First-principles data

| Compound | Case | Method | Remark | Segregation energy relative to a substitutional site in bulk Cu (negative = favorable segregation) [eV] |
|---|---|---|---|---|
| Cl segregated at the Σ5 (310)[001] symmetric tilt grain boundary in fcc Cu | substitutional at a Cu site 1.1 Å from the GB plane, one solute per 0.81 nm² | r2SCAN | this method missed its lab check | -1.25 |